Computed values

* gas-phase reaction GeCl4(NHMe2) → GeCl4 + HNMe2: ωB97M(2)//PBE0-D3(BJ) (remark: not checked against measurements) bond dissociation enthalpy, ΔH_298 31.7 kJ/mol
* gas-phase reaction BMe2I → BMeI + Me: PBE0-D3(BJ) (remark: not checked against measurements) bond dissociation enthalpy, ΔH_298 423.9 kJ/mol, ΔS_rxn at 298 K and 1 bar 165 J/(mol K)
* the gas-phase reaction SeH(hmds) → SeH + hmds, hmds: bis(trimethylsilyl)amido: PBE0-D3(BJ) (remark: not checked against measurements) bond dissociation enthalpy, ΔH_298 247.3 kJ/mol, ΔS_rxn at 298 K and 1 bar 172 J/(mol K)
* gas-phase reaction InF3(NHMe2) → InF3 + HNMe2: CCSD(T)//PBE0-D3(BJ) bond dissociation enthalpy, ΔH_298 164.4 kJ/mol
* the gas-phase reaction ZnMe(OtBu) → ZnMe + OtBu: CCSD(T)//PBE0-D3(BJ) (remark: not checked against measurements) bond dissociation enthalpy, ΔH_298 396.5 kJ/mol
* the gas-phase reaction GeMe3(SH) → GeMe3 + SH: r²SCAN-D4//PBE0-D3(BJ) (remark: not checked against measurements) bond dissociation enthalpy, ΔH_298 338.9 kJ/mol
* gas-phase reaction ZrCl3(OMe) → ZrCl3 + OMe: CCSD(T)//PBE0-D3(BJ) (remark: not checked against measurements) bond dissociation enthalpy, ΔH_298 490.5 kJ/mol
* gas-phase reaction Mg(acac)2(AsH3) → Mg(acac)2 + AsH3, acac: acetylacetonato: ωB97M-V//PBE0-D3(BJ) (remark: not checked against measurements; a ligand is only loosely held) bond dissociation enthalpy, ΔH_298 11.8 kJ/mol, reaction Gibbs free energy at 298 K and 1 bar -21 kJ/mol, reaction Gibbs free energy at 500 K and 1 bar -46 kJ/mol, reaction Gibbs free energy at 700 K and 1 bar -70 kJ/mol
* gas-phase reaction Fe(Me-amd)3 → Fe(Me-amd)2 + Me-amd, Me-amd: N,N'-dimethylacetamidinato: r²SCAN-D4//PBE0-D3(BJ) (remark: not checked against measurements; a ground state's spin is unsure) bond dissociation enthalpy, ΔH_298 209.7 kJ/mol
* gas-phase reaction InCl3(NH3) → InCl3 + NH3: CCSD(T)//PBE0-D3(BJ) bond dissociation enthalpy, ΔH_298 119.5 kJ/mol
* the gas-phase reaction NiCl2(NMe3) → NiCl2 + NMe3: CCSD(T)//PBE0-D3(BJ) (remark: the program warned about an electronic state) bond dissociation enthalpy, ΔH_298 164.2 kJ/mol
* gas-phase reaction MoCl4(OH) → MoCl4 + OH: CCSD(T)//PBE0-D3(BJ) (remark: not checked against measurements) bond dissociation enthalpy, ΔH_298 246.0 kJ/mol
* gas-phase reaction BH2(SiMe3) → BH2 + SiMe3: PBE0-D3(BJ) (remark: not checked against measurements) bond dissociation enthalpy, ΔH_298 350.7 kJ/mol, ΔS_rxn at 298 K and 1 bar 147 J/(mol K)
* gas-phase reaction YCp2(NEt2) → YCp2 + NEt2: ωB97M(2)//PBE0-D3(BJ) (remark: not checked against measurements) bond dissociation enthalpy, ΔH_298 346.3 kJ/mol
* gas-phase reaction MgCp(SiH3) → MgCp + SiH3: PBE0-D3(BJ) (remark: not checked against measurements) bond dissociation enthalpy, ΔH_298 249.5 kJ/mol, ΔS_rxn at 298 K and 1 bar 153 J/(mol K)
* gas-phase reaction ZnF → Zn + F: r²SCAN-D4//PBE0-D3(BJ) bond dissociation enthalpy, ΔH_298 307.2 kJ/mol
* the gas-phase reaction SiCl3(OMe) → SiCl2(OMe) + Cl: PBE0-D3(BJ) bond dissociation enthalpy, ΔH_298 457.9 kJ/mol, ΔS_rxn at 298 K and 1 bar 150 J/(mol K)
* the gas-phase reaction Co(CO)2(NO)(OH2) → Co(CO)(NO)(OH2) + CO: PBE0-D3(BJ) (remark: this method missed its lab check; the functionals disagree widely) bond dissociation enthalpy, ΔH_298 120.8 kJ/mol, ΔS_rxn at 298 K and 1 bar 153 J/(mol K)
* gas-phase reaction Pb(NEtMe)2 → Pb(NEtMe) + NEtMe: CCSD(T)//PBE0-D3(BJ) (remark: not checked against measurements) bond dissociation enthalpy, ΔH_298 196.1 kJ/mol
* the gas-phase reaction Sn(SiMe3)4 → Sn(SiMe3)3 + SiMe3: r²SCAN-D4//PBE0-D3(BJ) bond dissociation enthalpy, ΔH_298 257.7 kJ/mol
* gas-phase reaction TiCl3Br → TiCl2Br + Cl: CCSD(T)//PBE0-D3(BJ) bond dissociation enthalpy, ΔH_298 375.1 kJ/mol
* gas-phase reaction GeCl4(NH2Me) → GeCl4 + MeNH2: r²SCAN-D4//PBE0-D3(BJ) (remark: not checked against measurements) bond dissociation enthalpy, ΔH_298 35.2 kJ/mol
* gas-phase reaction GaBr3(PH3) → GaBr3 + PH3: r²SCAN-D4//PBE0-D3(BJ) (remark: this method missed its lab check) bond dissociation enthalpy, ΔH_298 64.2 kJ/mol
* gas-phase reaction GaH2(NMe2) → GaH(NMe2) + H: r²SCAN-D4//PBE0-D3(BJ) (remark: not checked against measurements) bond dissociation enthalpy, ΔH_298 333.1 kJ/mol